DFT results

| Compound | Space group | System | Method | Remark | ΔE_sub [eV] |
|---|---|---|---|---|---|
| InBr2 | Pnna | Ga dopant on an In site (Ga(In)) (4-fold site), 1 out of 16 | MACE-MPA-0 (machine-learned potential) | - | -0.19 |
| Sr2Cu3O5 | Cmmm | Lu dopant on a Sr site (Lu(Sr)), 1 out of 8 | BLYP | doubtful: it includes the strain energy of another functional's geometry | -1.60 |
| Ge2As2Te5 | P-3m1 | Nb dopant on an As site (Nb(As)), 1 out of 8 | rev-vdW-DF2 | - | -0.16 |
| D019 Ni3Sn | - | Co dopant on a Sn site (Co(Sn)), 1 out of 6 | HSE06 | doubtful: it includes the strain energy of another functional's geometry | -0.30 |
| LiSr3Ru2O9 | P-3 | W dopant on a Sr site (W(Sr)) (site 1 of 2), 1 out of 9 | PBEsol | doubtful: the cell's symmetry or starting geometry may have kept it from a lower structure | 4.39 |
| gamma′-TaCo3 | - | Si dopant on a Co site (Si(Co)), 1 out of 24 | LDA | doubtful: it includes the strain energy of another functional's geometry | -0.96 |
| Ba4BiSe2 | I41/amd | Y substituting for Ba, 1 in 16 | PET-OMAD-S (machine-learned potential) | - | 1.20 |
| Ti3Ni2Si4 | C2/m | Ag dopant on a Ni site (Ag(Ni)), 1 out of 8 | HSE06 | - | 2.72 |